Calculations on silver on the silicon site in 4H-SiC (4H polytype, charge -1, spin 1, on the hexagonal site of Si, about C3v symmetry, nucleus: C with 3 Si at 1.83 to 1.84 Å and 1 Ag at 2.14 Å, with the most spin, mean of 3 alike) with HSE06 yield a ¹³C hyperfine A-tensor eigenvalue closest to zero of 4.49 MHz, an A(¹³C) principal value (second largest in magnitude) of 7.10 MHz, a principal ¹³C hyperfine coupling constant of largest magnitude of 57.6 MHz and a part of the ¹³C hyperfine constant a_iso due to core-electron spin polarization of -21.3 MHz.

Calculations on Be on C's site next to interstitial C in C (Fd-3m) (charge -1, spin 1/2, about C1 symmetry, nucleus: C with 3 C at 1.25 to 1.45 Å and 1 Be at 1.82 Å, part of the defect, 1.25 Å from the atom with the most spin) with HSE06 (remark: this charge is never the stable one) yield a ¹³C hyperfine A-tensor eigenvalue closest to zero of -19.8 MHz, an A(¹³C) principal value (second largest in magnitude) of -24.3 MHz, a principal ¹³C hyperfine coupling constant of largest magnitude of -43.9 MHz and a part of the ¹³C hyperfine constant a_iso due to core-electron spin polarization of 8.97 MHz.